First-principles data

bixbyite indium oxide, pair made of a substitutional Ga impurity at the In site and an In vacancy defect, charge 0, spin 1/2, on the In site with 6 O at a mean 2.19 Å and the In site with 6 O at a mean 2.19 Å, about C1 symmetry, nucleus: In with 6 O at 2.10 to 2.47 Å, 3.33 Å from the atom with the most spin
functional: hybrid DFT (HSE06)
NQCC of ¹¹⁵In: 285 MHz
η: 0.21
spin density integrated over the atom's Voronoi cell: -0.001 electrons
s-projected spin magnetization within the atom's PAW sphere: -0.001 electrons
N_p↑ − N_p↓ in the atom's PAW sphere: -0.001 electrons
integrated d spin density inside the atomic PAW sphere: 0.001 electrons

IGZO (space group P2/m), Zn vacancy defect, Ga and Zn ordered in rows, charge +1, spin 1/2, about C1 symmetry, nucleus: In with 6 O at 2.15 to 2.25 Å, 3.97 Å from the atom with the most spin
functional: PBEsol on HSE06 geometries
remark: the state is in doubt
NQCC of ¹¹⁵In: 165 MHz
spin density integrated over the atom's Voronoi cell: 0.000 electrons